Simulation summary

Li on the Fe site in a sheet of FeS (iron(II) sulfide) (5.56% Li doping) was studied in PBE, where its mean density of states in a window of roughly ±0.4 eV centred on EF equals 0.528 states/eV per atom.
NaTh3 (space group Pm-3m, #221) was studied in r2SCAN, where its mean density of states in a window of roughly ±0.4 eV centred on EF equals 1.355 states/eV per atom.